Simulation summary

crystal & symmetry & case & theory & remark & result & expt. \\
\hline
GaFeTa2O8 & Cm & - & HSE & - & largest spin moment on one atom 4.245 μB & - \\
SiC & P3m1 & +1.5% shear strain between [11-20] and [0001] & GGA-PBEsol & doubtful & electron effective mass 0.35 electron masses & unstrained SiC (α, wurtzite, P63mc): electron mass = 0.6 m_e \\
tetragonal Pd4Mg3Al & P4/mmm & P4/mmm ordering, 50% unlike pairs & mBEEF & - & volume 15.0 Å³ per atom & - \\
cubic ScAlBr6 & Fm-3m & - & GGA-PBEsol & - & volume 33.2 Å³ per atom & - \\
tetragonal ZrTi3V8N4 & I4mm & - & GGA-PBEsol & - & density of states within about 0.4 eV of the Fermi level 0.811 states/eV per atom & - \\
tetragonal LaFe4Al8 & I4/mmm & pressure: 5 GPa & r²SCAN & - & elastic constant C13 51.66 GPa; elastic constant C33 300.4 GPa; elastic constant C44 70.58 GPa; largest spin moment on one atom 2.004 μB; Poisson's ratio (Hill average) 0.217; longitudinal speed of sound in a polycrystal 7.090 km/s & - \\
GaAl3P2As2 & Amm2 & - & HSE & - & calculated band gap 1.91 eV & - \\
orthorhombic Al5NPAs3 & Imm2 & - & GFN1-xTB (tight binding) & - & shear modulus (Hill average) 28.91 GPa; Young's modulus (Hill average) 76.42 GPa; Poisson's ratio (Hill average) 0.322; Vickers hardness (empirical estimate) 4.365 GPa; longitudinal speed of sound in a polycrystal 5.609 km/s; transverse speed of sound in a polycrystal 2.876 km/s & - \\
monoclinic CrRu2Rh6 & C2/m & - & r²SCAN & - & lattice constant a 13.93 Å; lattice constant b 2.683 Å; lattice constant c 6.665 Å; density 11.97 g/cm³; mean distance to the nearest neighbour 2.607 Å; β of the conventional cell 103.7 ° & - \\
tetragonal GeSnSTe & P4/mmm & - & r²SCAN & - & volume 26.4 Å³ per atom & - \\
tetragonal V5RhSi2 & P-4m2 & - & PET-OMat-S (machine-learned potential) & - & shear modulus (Hill average) 98.77 GPa; Young's modulus (Hill average) 252.9 GPa; elastic constant C11 304.6 GPa; elastic constant C12 153.8 GPa; elastic constant C13 102.8 GPa; elastic constant C33 399.5 GPa & - \\
CrHf2Pd & Fm-3m & - & LDA (VWN) & - & density of states within about 0.2 eV of the Fermi level 0.754 states/eV per atom & - \\